tetragonal Sr3GeO5 in P4/ncc, no. 130
functional: HSE06
theoretical minimum direct band gap: 4.58 eV
crystal density: 4.80 g/cc
energy relative to competing phases: 3 meV per atom

InZr2N2 in R3m
functional: r2SCAN
average volume per atom: 15 Å³ per atom